Calculated properties

Ru on BeTe(001) was studied in r2SCAN with HSE06 band edges (remark: this method failed a lab check: a barrier's change between two contacts on one III–V crystal; this method failed a lab check: a barrier's change between two nitrides or other such compounds on Si or Ge), where its E_c − E_F at the interface equals 2.04 eV and its E_F − E_v at the interface equals 0.365 eV.
Within r2SCAN+rVV10 with HSE06 band edges, a Pd(111)/In4Se3(010) Schottky contact (remark: this method failed a lab check: a barrier's change between two metals on one substrate) is found to have an E_c − E_F at the interface of 0.313 eV and an E_F − E_v at the interface of 0.311 eV.
YVO4(100) (zircon structure) covered by Co(0001) was studied in r2SCAN+rVV10 with HSE06 band edges, where its E_c − E_F at the interface equals 0.428 eV.
Within r2SCAN+rVV10 with HSE06 band edges, Pd(001) on LiF(001) (rock salt structure) is found to have an E_c − E_F at the interface of 6.83 eV.
an Au(111)/Cr2O3(0001) Schottky contact was studied in r2SCAN+rVV10 with HSE06 band edges (remark: this method failed a lab check: a barrier's change between two metals on one substrate), where its E_c − E_F at the interface equals 2.41 eV and its E_F − E_v at the interface equals 2.13 eV.
Within r2SCAN+rVV10 with HSE06 band edges, RuAl(110) on Zr-ended CaZrO3(010) (orthorhombic perovskite structure) is found to have an E_c − E_F at the interface of 2.07 eV.
a Ti2GaC(0001)/MgO(100) Schottky contact was studied in r2SCAN+rVV10 with HSE06 band edges (remark: this method failed a lab check: a barrier's change between two metals on one substrate), where its E_c − E_F at the interface equals 2.31 eV and its E_F − E_v at the interface equals 4.38 eV.
a Sn(110)/MgI2(0001) Schottky contact was studied in r2SCAN+rVV10 with HSE06 band edges (remark: this method failed a lab check: a barrier's change between two metals on one substrate), where its E_c − E_F at the interface equals 1.76 eV and its E_F − E_v at the interface equals 2.38 eV.
P63/mmc Ru(0001) on Fm-3m CaF2(111) was studied in r2SCAN+rVV10 with HSE06 band edges (remark: this method failed a lab check: a barrier's change between two metals on one substrate), where its E_c − E_F at the interface equals 3.38 eV and its E_F − E_v at the interface equals 6.12 eV.
a V2AlC(0001)/SnF4(001) Schottky contact was studied in r2SCAN+rVV10 with HSE06 band edges (remark: this method failed a lab check: a barrier's change between two metals on one substrate), where its E_c − E_F at the interface equals -0.00242 eV and its E_F − E_v at the interface equals 5.55 eV.
Fm-3m Rh2P(100) on Fm-3m BaO(100), fit 2 was studied in r2SCAN+rVV10 with HSE06 band edges (remark: this method failed a lab check: a barrier's change between two metals on one substrate), where its E_c − E_F at the interface equals 0.841 eV and its E_F − E_v at the interface equals 2.39 eV.
Within r2SCAN with HSE06 band edges, the Zr5Si3/ZnSe(110) interface (remark: this method failed a lab check: a barrier's change between two contacts on one III–V crystal; this method failed a lab check: a barrier's change between two nitrides or other such compounds on Si or Ge) is found to have an E_c − E_F at the interface of 0.246 eV and an E_F − E_v at the interface of 2.04 eV.
P21/m HfTe3(001) on I4/mmm PbF4(001) was studied in r2SCAN+rVV10 with HSE06 band edges (remark: this method failed a lab check: a barrier's change between two metals on one substrate), where its E_c − E_F at the interface equals -0.00273 eV and its E_F − E_v at the interface equals 3.76 eV.
a MoP2(010)/AlN(11-20) Schottky contact, coincidence cell 2 was studied in r2SCAN+rVV10 with HSE06 band edges (remark: this method failed a lab check: a barrier's change between two metals on one substrate), where its E_c − E_F at the interface equals 2.53 eV and its E_F − E_v at the interface equals 3.12 eV.
In experiments on In on Si, the Schottky barrier for electrons is 0.66 eV (n-type Si, electrochemically deposited polycrystalline metal, I-V). Within r2SCAN with HSE06 band edges, the In/Si(111) interface is found to have an E_c − E_F at the interface of 0.734 eV and an E_F − E_v at the interface of 0.385 eV.
Within r2SCAN+rVV10 with HSE06 band edges, a Ta2C(01-11)/cubic C(100) Schottky contact (remark: this method failed a lab check: a barrier's change between two metals on one substrate) is found to have an E_c − E_F at the interface of 4.18 eV and an E_F − E_v at the interface of 1.13 eV.